rev-vdW-DF2 predicts that the band of the C-H stretch of CH bonded to two C and Si (one mode per cell) at the reacting site after the step Si-H* + CoCp2 → Si-C5H5* + CoH(C5H5) on H/Si(100)-(2×1) at 1 ML coverage (one H on each dimerized Si) (cell covering 1.2 square nanometres) (remark: the product may have lower forms) has a harmonic vibrational wavenumber ν̃ of 2961 cm-1.
rev-vdW-DF2 predicts that the band of the Si-O stretch of OH bonded to Hf and Si (one mode per cell) at the reacting site after the step O-HfBr3* + H2O → O-HfBr2(OH)* + HBr (earlier: HfBr4 binds at O-H and loses Br as HBr) on α-cristobalite SiO2(101) slab bearing 4.9 single silanols (≡Si-OH) per square nanometer of surface (cell covering 1.6 square nanometres) (remark: such values missed their lab check in r2SCAN+rVV10; the product may have lower forms) has a harmonic vibrational wavenumber ν̃ of 844 cm-1.
r²SCAN+rVV10 predicts that the band of the antisymmetric C-H stretch of CH2 bonded to two C (one mode per cell) at the reacting site after the step Ru(chd)(CO)3 → Ru(chd)(CO)2* + CO (chd = 1,3-cyclohexadiene) on hydroxylated alpha-Al2O3 (0001) carrying 15.3 × 10¹⁴ bridging OH/cm² (cell covering 1.4 square nanometres) (remark: such values missed their lab check in r2SCAN+rVV10; the product may have lower forms) has a harmonic vibrational wavenumber ν̃ of 3060 cm-1, a band position with Morse anharmonic correction of 2926 cm-1 and a ν̃_harm with H replaced by ²H of 2264 cm-1.
r²SCAN+rVV10 predicts that the band of the rock of CH3 bonded to Si (mixed with the antisymmetric Si-C stretch of CH3 bonded to Si; the 2nd highest in wavenumber of 3 such; 2 modes per cell) at the reacting site after the step O-H* + SiMe3(NMe2) → O-SiMe3* + HNMe2 on OH/NH-terminated β-Si3N4(0001) (6.0 OH nm⁻², 6.0 NH nm⁻²) (cell covering 1.5 square nanometres) (remark: such values missed their lab check in r2SCAN+rVV10; the product may have lower forms) has an intensity-weighted average harmonic wavenumber of 764 cm-1 and a ν̃_harm with H replaced by ²H of 623 cm-1.
rev-vdW-DF2 gives the band of the antisymmetric Zn-O stretch of O bonded to Hf and two Zn (one mode per cell) at the reacting site after the step O-H* + O-HfCl3* → (O)2HfCl2* + HCl (earlier: HfCl4 binds at O-H and loses Cl as HCl) on amorphous InGaZnO4 with a surface OH density of 6.9 nm⁻² (cell covering 1.2 square nanometres) (remark: such values missed their lab check in r2SCAN+rVV10; one small patch, and a learned potential made the glass; the product may have lower forms; less sure, as it couples to atoms that were held) a harmonic vibrational wavenumber ν̃ of 418 cm-1.
HSE06 at r²SCAN's lattice gives the O–Si complex (O_i–Si_Hf) in hafnia (Pca2_1) (charge 0, C1 symmetry, local vibrational mode: the only one, mainly a stretch of O-O) (remark: its lab check passed, but had no case like this; the structure may be metastable in r2SCAN) an ω_harm of 1120 cm-1.
rev-vdW-DF2 predicts that the band of the bend of OH bonded to three Ru (mixed with the antisymmetric Ru-O stretch of OH bonded to three Ru; 2 modes per cell) at the reacting site after the step H2O → OH* + H* (H2O dissociates at a bond to H) on bare Ru(0001) surface (cell covering 1.0 square nanometres) (remark: such values missed their lab check in r2SCAN+rVV10; the product may have lower forms) has an intensity-weighted average harmonic wavenumber of 464 cm-1.